Computed values

- Sc3P2Te in Immm: r2SCAN, for the best-conducting or the mean polarisation (remark: above a zero of ε1 at 1.13 eV that is too damped to count) first plasmon energy Ep (best-conducting or mean polarisation) 17.30 eV
- Ta₅Mo₄Fe in P4/mmm: r2SCAN, for the best-conducting or the mean polarisation (remark: above a zero of ε1 at 2.19 eV that is too damped to count) first plasmon energy Ep (best-conducting or mean polarisation) 23.36 eV